Computed values

R3m InGaZnO4 with 11.1% of the In atoms replaced by Nb (1.4×10²¹ cm⁻³), crystal with Ga and Zn in separate layers, periodic array of neutral dopants, at the undoped r2SCAN lattice, site symmetry m, no spin-orbit coupling | LAK on r2SCAN geometries (remark: not checked against measurements; another form is close in energy, and other methods may prefer it) | electron–dopant coupling strength (RMS matrix element × cell volume, Δk = 0.73 Å⁻¹, 1.51 eV from the CB edge): 57 eV Å³
Si (elemental silicon), Al on a lattice site neighboring C in an interstitial position, charge 0, spin 1/2, about C2v symmetry, nucleus: Si with 4 Si at 2.35 to 2.36 Å, 8.95 Å from the atom with the most spin, mean of 4 alike | PBEsol on HSE06 geometries (remark: rough, as it's sensitive to the k-mesh; the isotropic part lacks core polarization) | A_iso(²⁹Si): -5.50 MHz | silicon-29 dipolar hyperfine coupling constant (A∥ − A_iso)/2: -0.23 MHz
Ruddlesden-Popper-type Sr2TiO4, (001) film at -3% biaxial strain, space group Cmce, the ideal Ruddlesden-Popper cell's axes a ≤ b | PBEsol on r2SCAN+rVV10 geometries (remark: not checked against measurements) | mean Born effective charge Z*aa of Sr: 2.41 e | average Born effective charge of Sr along the b axis: 2.41 e | mean Z*cc(Sr): 2.68 e | mean Born effective charge Z*aa of Ti: 7.33 e | average Born effective charge of Ti along the b axis: 7.33 e | mean Z*cc(Ti): 4.81 e
GaN(0001)-(2×2)-Ga_ad, clean surface, reaction NH3(g) → NH2* + H* (dissociative adsorption; NH2 goes to the Ga rest atom and H to the Ga adatom) at an adatom and the nearest rest atom (bare Ga and bare Ga), 1.05 nm² cell | r2SCAN+rVV10 (remark: not checked against measurements) | adsorption energy before reaction (negative if bound): -1.85 eV | reaction energy ΔE, separated reactants → product: -1.38 eV
wurtzite AlN (P63mc), Y on Al's site next to a vacancy of Al, net spin 2 μB at charge +1 and 3 μB at charge 0, in a metastable form at charge 0 | HISS (remark: the same atoms are lower as another defect; a lower electronic state was found; such values missed their lab check) | Eem^vert (e⁻ capture, initial q = +1): 1.48 eV | Franck-Condon photoionization energy for electron release from charge 0: 4.07 eV | vertical emission energy for recombination of a valence band hole with the defect in charge state 0: 2.54 eV | vertical absorption energy for exciting a valence band electron to the defect at charge +1: 5.14 eV
free-standing (001) slab of tetragonal (P42/nmc) Hf0.5Zr0.5O2 with 6 cation layers, indexed on a 3.6 × 3.6 × 5.2 Å cell, Hf and Zr in alternate planes, with 1 H2O taken up on each face per 26 Å² cell | LDA on r2SCAN+rVV10 geometries (remark: not checked against measurements; the film left that phase as it relaxed, and what it became depends on the search) | slab energy in excess of the bulk crystal and free H2O at 0 K, divided by the total area of both surfaces: 0.153 J m⁻² | E_rel w.r.t. monoclinic P21/c bulk and H2O(g) at 0 K: 125.4 meV per cation
pristine Ru(0001), reaction Ru(chd)(CO)3 → Ru(chd)(CO)2* + CO* (Ru(chd)(CO)3 = tricarbonyl(1,3-cyclohexadiene)ruthenium) at a full inhibitor layer of ethanol (bound by EtOH → C2H5O* + ½ H2; 5.7 per nm²), 1.57 nm² cell, gas at 10 Pa | transition-state theory on r2SCAN+rVV10 (remark: not checked against measurements; from a constrained structure, not a true saddle; the inhibitors move aside, over an unknown barrier; the top may be a constrained point on the way into the layer; with estimated vibrations) | Arrhenius activation energy of the surface reaction starting from the adsorbed state at 250 °C: 0.75 eV | log10 of the prefactor of the reaction from the adsorbed state in s⁻¹ at 250 °C: 12.1 | base-10 logarithm of the unimolecular rate constant from the adsorbed state in s⁻¹ at 250 °C: 4.8 | log10 of the reaction probability at 250 °C: -9.7
a-InGaZnO4, O atom (neighbours Ga at 1.84 Å (which has 4 O), Zn at 2.03 Å (4 O), Ga at 2.11 Å (6 O), Zn at 2.26 Å (5 O); 2.31 Å from the defect) at interstitial H (charge 0; as H on metal; nearest metals Zn at 1.8 Å, Ga at 2.5 Å, Ga at 2.6 Å, Ga at 2.8 Å and Zn at 2.9 Å) | LAK on r2SCAN geometries (remark: a learned potential made the glass; the structure isn't a minimum in HSE06; this form is never the stable one in HSE06) | l = 0 component of the spin population in the atom's PAW augmentation sphere: 0.005 electrons | α minus β p-electron population in the atom's PAW sphere: 0.123 electrons
amorphous In-Zn-O with In:Zn = 1:1, O atom (bonded to 3 In and 1 Zn; 3.83 Å from the defect) (the lower in coupling of 2 such) at an O vacancy (charge +2; the missing O was bonded to 4 In; nearest metals In at 1.8 Å, In at 2.3 Å, In at 2.7 Å, In at 2.7 Å and In at 3.4 Å) | r2SCAN (remark: such values missed their lab check; a learned potential made the glass; the structure isn't a minimum in HSE06; includes a lasting rearrangement of the glass) | oxygen-17 quadrupolar coupling C_Q: -2.16 MHz | EFG asymmetry parameter η: 0.83
gaseous Ta(NH2)2, name: diamidotantalum | ωB97M-V//ωB97X-D3(BJ) | E(anion, optimized) − E(anion, neutral geometry): -0.09 eV
wurtzite AlN co-doped with Mg (16.7% of cation sites) and Ta (8.33% of cation sites), stress-free, one quasi-random Al36Mg8Ta4N48 cell, uniform polarization reversal through the layered hexagonal structure | PBEsol (remark: the same calculation in r2SCAN+rVV10 missed its lab check; real films switch at far lower fields) | intrinsic Ec from the steepest slope of the path (forward): 17.2 MV/cm | Ec,int from the path's maximum slope, backward direction: 16.0 MV/cm
the aqueous cleavage of the Si-H bond of Si(AsH2)(SiH3)(OH)-H (a cluster model of silicon with arsenic) by HF2⁻, 3 further explicit waters, etchant at 1 mol/L, associative path | B3LYP-D4/C-PCM (remark: this method missed its lab check) | rise in G at 25 °C evaluated between the same two points as the ωB97M-V barrier: 74.0 kJ/mol
4H-SiC(0001) with one Si–OH bond at every outermost Si atom, band of the bend of OH bonded to Si (the higher in wavenumber of 2 such; one mode per cell), 1.0 nm² cell | PBEsol (remark: an idealized termination) | ω_harm: 1059 cm⁻¹
surface reaction Mo(CH3C(CH2)(CH3)N)_ads → Mo_ads + CH3C(CH2)(CH3)N_ads on Mo(111) | optB88-vdW//rev-vdW-DF2 (remark: the same calculation in rev-vdW-DF2 missed its lab check) | energy barrier for the surface reaction from the adsorbed initial state: 0.75 eV
gas-phase dissociative ionization e⁻ + Rh(C5Me5)(CO)2 → Rh(C5Me5)(CO) + CO⁺ + 2 e⁻ | r2SCAN-D4//ωB97X-D3(BJ) (remark: not checked against measurements; a ground state's spin is unsure) | thermodynamic energy threshold E_thr at 0 K: 16.39 eV
amorphous In-Ga-Zn-O (In:Ga:Zn = 4:2:3), O atom (bonded to 1 In and 3 Zn at 1.92 to 2.16 Å), defect-free, quenched sample 6 | LAK on r2SCAN geometries (remark: such values missed their lab check; a learned potential made the glass; the sign means little, as η is near 1) | oxygen-17 quadrupolar coupling C_Q: -1.83 MHz
amorphous SiO2 with 4.1 OH per nm², isopropoxodimethylaluminium adsorbed on a full inhibitor layer of acetic acid (bound by AcOH + OH* → C2H3O2* + H2O; 3.4 per nm²), less one molecule per cell,, 1.45 nm² cell | rev-vdW-DF2//r2SCAN+rVV10 (remark: not checked against measurements; one patch of a glass that a learned potential made; the slab has a lower form) | adsorption energy for molecular (undissociated) adsorption, negative if favorable: -1.25 eV
conversion of adsorbed Mo(NH)F4 to adsorbed Mo(HF)NF3 on Mo/N-terminated β-Mo2N(001) | harmonic transition-state theory on RPBE//rev-vdW-DF2 | log10 of the forward rate coefficient in s⁻¹ at 200 °C: 2.2 | log10 of the forward rate coefficient in s⁻¹ at 300 °C: 4.1 | log10 of the forward rate coefficient in s⁻¹ at 400 °C: 5.5 | log10 kb(300 °C) in s⁻¹, backward reaction: 11.8
amorphous In-Zn-O with In:Zn = 5:1, hydroxyl's H at interstitial H (charge +1) | HSE06 on r2SCAN geometries (remark: such values missed their lab check, which had only other elements; a learned potential made the glass) | ²H quadrupole coupling e²qQ/h (C_Q), average magnitude over 8 sites: 0.227 MHz | min. absolute ²H QCC (C_Q, 8 sites): 0.176 MHz | max abs(C_Q) for ²H over 8 sites: 0.309 MHz | SD (1σ) of abs(C_Q) for ²H over 8 sites: 0.046 MHz
one Sr atom on free-standing pristine monolayer InSe | r2SCAN+rVV10 (remark: this method missed its lab check; may not be converged) | ETS − E_free atom for penetration through the sheet: -0.61 eV | energy at the through-sheet saddle point with respect to bulk strontium: 1.36 eV
perovskite LaScO3, (111) film at 0% biaxial strain, space group Pnma, pseudocubic axes a ≤ b ≤ c | PBEsol (remark: the same calculation in r2SCAN+rVV10 missed its lab check; functionals give different space groups; r2SCAN+rVV10 missed a lab check of how strain shifts anatase's soft mode) | soft-mode frequency ωs in the a direction: 131 cm⁻¹ | soft-mode frequency (E ∥ b): 153 cm⁻¹ | frequency of the soft mode polarized along c: 153 cm⁻¹ | soft-mode fraction of the ionic dielectric constant along a: 0.61 | soft-mode dielectric strength normalised to the sum over all polar phonons (E ∥ b): 0.29 | soft-mode share of the c-axis lattice permittivity: 0.29
gaseous Cu(PH3)⁻, in loosely held pieces, anion of: (phosphine)copper | ωB97M-V//ωB97X-D3(BJ) | ground-state multiplicity: 1
amorphous In-Ga-Zn-O (In:Ga:Zn = 1:1:2), In atom (neighbours O at 2.09, 2.16, 2.16, 2.31 and 2.57 Å; nearest metal Ga at 3.18 Å; 2.05 Å from the defect) with the most spin in its sphere at an O vacancy holding one H (charge 0; as H on metal; the missing O was bonded to 1 In, 1 Ga and 2 Zn; nearest metals In at 2.0 Å, In at 2.0 Å, Zn at 2.1 Å, Ga at 2.6 Å and Zn at 3.3 Å) | LAK on r2SCAN geometries (remark: not checked against measurements; a learned potential made the glass; it may ionize in a larger cell; the isotropic part lacks core polarization; this form is never the stable one in HSE06) | ¹¹⁵In isotropic hyperfine coupling constant: 1980 MHz | ¹¹⁵In A-tensor principal value (smallest by absolute value): 1923 MHz | middle eigenvalue of the In-115 hyperfine matrix (ordered by magnitude): 1928 MHz | ¹¹⁵In HFCC (largest-magnitude principal component): 2090 MHz
SiO2/Si0.5Ge0.5(001) strained to Si, Si dangling bond (backed by two Si and one Ge, a model of the Pb1 centre) near the interface, 1.0 Å into the Si0.5Ge0.5 from interface 1, total charge 0, reaction: Si• + H2 → Si-H + H | RPBE (remark: one path at one site in one model; the same calculation in HSE06 missed its lab check) | activation barrier in the forward direction: 1.33 eV | reverse barrier: 0.19 eV | reaction energy ΔEr (EFS − EIS): 1.14 eV